DFT results

At the r²SCAN on r²SCAN+rVV10 geometries level, a slab model of the monoclinic HfO₂ (010) surface (P21/c, free-standing, 6 cation layers) (each surface carrying 2 added HF per 26 Å²) (remark: not checked against measurements) shows an E_surf (mean of both faces, relative to the crystal and free HF at 0 K) of -1.0 J/m², a ΔE vs. bulk m-phase (P21/c) and free HF at 0 K of -265.3 meV per cation and a ΔE per adsorbed HF with respect to the clean film (negative when adsorption is favored) of -2.081 eV.